- Ti(C6H6)2 adsorbed on the H-precovered Si-terminated C54-TiSi2(111) surface (13.2 H/nm²), slab cell with a surface area of 1.82 nm²: rev-vdW-DF2 (remark: the surface itself rearranges; the layer rearranges into a lower form than its reference; the layer has a lower arrangement that the search missed; the search may have missed a lower arrangement of the layer; may include a further rebuilding of the surface) longest Ti-C bond length in the adsorbate 2.30 Å, longest C-C bond length in the adsorbate 1.43 Å